r²SCAN+rVV10 gives GaN in the layered hexagonal phase, with the layers constrained to be flat (in-plane cell vectors of the wurtzite phase's (0001) plane scaled by +3% biaxial strain) (remark: not checked against measurements) an energy above the wurtzite film of 440.9 meV per formula unit.

PBEsol predicts that AlN in the flat-layer P6_3/mmc-type hexagonal structure (planarity imposed), with Zn on 8.33% and Si on 8.33% of cation sites (in-plane lattice fixed to that of wurtzite (0001) at +1% biaxial strain, one Al40Zn4Si4N48 special quasirandom structure) (remark: not checked against measurements) has an energy above the wurtzite film of 345.0 meV per formula unit.

PBEsol gives AlN with 16.7% cation-site Y doping in the layered-hexagonal (h-BN-type) phase, layers held planar (in-plane lattice fixed to that of wurtzite (0001) at -1% biaxial strain, one Al40Y8N48 special quasirandom structure) (remark: not checked against measurements) an energy above the wurtzite film of 422.9 meV per formula unit.

HSE06 on r²SCAN+rVV10 geometries predicts that Al0.75Sc0.25N with 16.7% cation-site La doping in the layered-hexagonal (h-BN-type) phase, layers held planar (in-plane lattice fixed to that of wurtzite (0001) at +3% biaxial strain, one Al28Sc12La8N48 special quasirandom structure) (remark: not checked against measurements) has an energy above the wurtzite film of 184.3 meV per formula unit.

LDA predicts that GaN with 8.33% cation-site Y doping in the layered-hexagonal (h-BN-type) phase, layers held planar (in-plane lattice fixed to that of wurtzite (0001) at +2% biaxial strain, one Ga44Y4N48 special quasirandom structure) (remark: not checked against measurements) has an energy above the wurtzite film of 411.0 meV per formula unit.

HSE06 on r²SCAN+rVV10 geometries gives GaN with 16.7% cation-site Lu doping in the layered-hexagonal (h-BN-type) phase, layers held planar (in-plane lattice fixed to that of wurtzite (0001) at -3% biaxial strain, one Ga40Lu8N48 special quasirandom structure) (remark: not checked against measurements) an energy above the wurtzite film of 555.6 meV per formula unit.

LDA predicts that GaN with 8.33% cation-site Sc doping in the layered-hexagonal (h-BN-type) phase, layers held planar (in-plane lattice fixed to that of wurtzite (0001) at -3% biaxial strain, one Ga44Sc4N48 special quasirandom structure) (remark: not checked against measurements) has an energy above the wurtzite film of 653.6 meV per formula unit.

HSE06 on r²SCAN+rVV10 geometries gives AlN with 16.7% cation-site B doping in the layered-hexagonal (h-BN-type) phase, layers held planar (in-plane lattice fixed to that of wurtzite (0001) at +2% biaxial strain, one Al40B8N48 special quasirandom structure) (remark: not checked against measurements) an energy above the wurtzite film of 283.6 meV per formula unit.

r²SCAN+rVV10 predicts that AlN with 33.3% cation-site In doping in the layered-hexagonal (h-BN-type) phase, layers held planar (in-plane lattice fixed to that of wurtzite (0001) at +3% biaxial strain, one Al32In16N48 special quasirandom structure) (remark: not checked against measurements) has an energy above the wurtzite film of 333.6 meV per formula unit.

r²SCAN+rVV10 gives layered hexagonal (held flat) AlN with Mg on 25% of the cation sites and Ta on 12.5% of the cation sites (clamped to the wurtzite phase's (0001) plane at +2% biaxial strain, one quasi-random Al30Mg12Ta6N48 cell) (remark: not checked against measurements) an energy above the wurtzite film of 102.6 meV per formula unit.

r²SCAN+rVV10 predicts that Al0.75Sc0.25N with 8.33% cation-site Y doping in the layered-hexagonal (h-BN-type) phase, layers held planar (in-plane lattice fixed to that of wurtzite (0001) at -1% biaxial strain, one Al32Sc12Y4N48 special quasirandom structure) (remark: not checked against measurements) has an energy above the wurtzite film of 343.3 meV per formula unit.

PBEsol predicts that ZnO in the layered hexagonal phase, with the layers constrained to be flat (in-plane cell vectors of the wurtzite phase's (0001) plane scaled by +3% biaxial strain) (remark: not checked against measurements) has an energy above the wurtzite film of 117.4 meV per formula unit.